First-principles data

1. bare Ru(0001) versus methylated amorphous SiO2 (a model of SiOCH), with 2.8 Si-CH3 and 1.4 OH per nm², initial uptake of (1-ethyl-1,4-cyclohexadiene)(ethylbenzene)ruthenium after the inhibitor butanal (100 Pa; a full layer wherever it stays), precursor at 10 Pa: transition-state theory on r²SCAN+rVV10 (no better than guessing on published processes) (remark: this method missed its lab check on sticking probabilities; first steps on ideal surfaces, not a film's selectivity; one patch of a glass that a learned potential made; the limits are for a further step that takes 1 s or no time; the slab may have a lower form; this approach missed its lab check on selectivity; uptake on Ru(0001) is rough; uptake on SiOCH may be too low) lower estimate of log10 of the relative uptake rate, Ru(0001) vs. SiOCH, at T = 150 °C -7.6, lower estimate of log10 of the relative uptake rate, Ru(0001) vs. SiOCH, at T = 250 °C -5.7, lower estimate of log10 of the relative uptake rate, Ru(0001) vs. SiOCH, at T = 350 °C -4.4, orders of magnitude by which uptake on Ru(0001) is faster than on SiOCH at 150 °C, upper limit -5.6, orders of magnitude by which uptake on Ru(0001) is faster than on SiOCH at 250 °C, upper limit -1.6, orders of magnitude by which uptake on Ru(0001) is faster than on SiOCH at 350 °C, upper limit 0.3